First-principles data

At the HSE06 on r²SCAN geometries level, a Ga atom (with a share of the trapped electrons; neighbours O at 1.87, 1.88 and 1.93 Å; nearest metal In at 2.95 Å; 3.69 Å from the defect) at interstitial H (charge -1; as a hydroxyl; nearest metals Ga at 2.2 Å, Ga at 2.5 Å, Ga at 2.7 Å, Zn at 2.8 Å and In at 3.0 Å) in amorphous InGaZnO4 (remark: such values missed their lab check; a learned potential made the glass; metals trap two of the electrons, and in HSE06 such forms are almost never as stable as charge +1; includes a lasting rearrangement of the glass) shows a ⁷¹Ga C_Q of 14.9 MHz and a quadrupolar asymmetry parameter η_Q of 0.35.